When In$_4$Ni$_2$Sc$_3$ [#174] is calculated with r2SCAN, the occupation n_3d per Sc atom is 1.9, the centre of gravity of the occupied Sc 3d states with respect to the Fermi energy is -1.88 eV, the occupation n_3d per Ni atom is 8.9, the centre of gravity of the occupied Ni 3d states with respect to the Fermi energy is -2.00 eV, the occupation n_5s per In atom is 1.1 and the centre of gravity of the occupied In 5s states with respect to the Fermi energy is -6.17 eV.
We ran r2SCAN+U+rVV10 on MnAgCsCl$_4$ [#11] and found that its heat of formation is -1.51 eV per atom.
We ran r2SCAN on BaCu4SnP2 [P4/mmm] and found that its average volume of barium atoms by Bader partitioning is 25.7 Å3, its average volume of copper atoms by Bader partitioning is 14.5 Å3, its average volume of tin atoms by Bader partitioning is 22.7 Å3 and its average volume of phosphorus atoms by Bader partitioning is 22.8 Å3.
When C$_{17}$H$_{15}$BrF$_3$NO$_3$ [#4] is calculated with r2SCAN+rVV10, the occupation n_2p per C atom is 2.8, the mean energy of the filled carbon 2p states measured from the valence band edge is -4.62 eV, the occupation n_1s per H atom is 0.7, the mean energy of the filled hydrogen 1s states measured from the valence band edge is -5.45 eV, the occupation n_2p per O atom is 4.5 and the mean energy of the filled oxygen 2p states measured from the valence band edge is -3.75 eV.
We ran r2SCAN on GaTa$_5$Ge$_2$ [#140] and found that its average volume of tantalum atoms by Bader partitioning is 15.9 Å3, its average volume of gallium atoms by Bader partitioning is 15.7 Å3 and its average volume of germanium atoms by Bader partitioning is 18.4 Å3.
We ran r2SCAN+rVV10 on C13H8Br2ClN3O2 [P-1] and found that its conduction-band effective mass is 5.10 m_e.
We ran r2SCAN+rVV10 on LiGeSbF$_6$ [#143] and found that its conduction-band effective mass is 1.50 m_e.
We ran r2SCAN on Y$_4$SbPS$_2$ [#10] and found that its centre of gravity of the occupied P 3p states with respect to the Fermi energy is -3.30 eV, its occupation n_3p per S atom is 4.7 and its centre of gravity of the occupied S 3p states with respect to the Fermi energy is -5.16 eV.